| crystal | case | theory | remark | result |
|---|---|---|---|---|
| Cl2 adsorbed on bare Cu(100) | coverage 0.99 per nm², reacted: split into 2 × Cl (on Cu), 1 Cl-Cl bond opened | RPBE | - | shortest Cl_ads–Cu_surf bond distance 2.54 angstrom |
| reaction AlCl3* → AlCl2* + Cl* on Al-terminated RuAl(100) precovered with 2.5 Me-amd per nm² | 1.61 nm² cell, Me-amd: N,N'-dimethylacetamidinate | optB88-vdW//rev-vdW-DF2 | the same calculation in rev-vdW-DF2 missed its lab check on clean surfaces' barriers; the layer rearranges into a higher form than its reference, and a lower one may exist; the barrier may be too high, as the path starts above the reactants' lowest state; the saddle has no imaginary mode on a rigid slab | transition-state energy relative to the adsorbed reactant 0.50 eV |
| solid Sr(C5Me5)2(thf)2 | molecular crystal, SG C2/c, 4 f.u./primitive cell | PBE0-D4//rev-vdW-DF2 | the same calculation in rev-vdW-DF2 missed its lab check on differences between like compounds; melting and decomposition are ignored; this method overstates metal-organics' vapor pressures, on average over tenfold | log10(p_vap/Pa) at 25 °C -6.5; log10(p_vap/Pa) at 225 °C 3.6; log10(p_vap/Pa) at 275 °C 5.0; log10(p_vap/Pa) at 325 °C 6.1; sublimation point at 1 Torr 453 K |
| a-Ga-Zn-O (cation ratio Ga:Zn = 1:1) | O atom (bonded to 4 Zn; 2.71 Å from the defect) at interstitial H (charge -1; as H on metal; nearest metals Zn at 1.7 Å, Ga at 1.8 Å, Zn at 3.1 Å, Zn at 3.2 Å and Ga at 3.2 Å) | r2SCAN | not checked against measurements; a learned potential made the glass; usually not the lowest form at this charge; without the cell's charged background, about 0.2 eV higher per unit of positive charge; with the core hole its sign may differ | initial-state O 1s core-level shift (CLS) from the mean O binding energy in the defect-free film -0.19 eV; O 1s binding energy shift in the initial-state approximation, relative to the same atom without the defect -0.33 eV |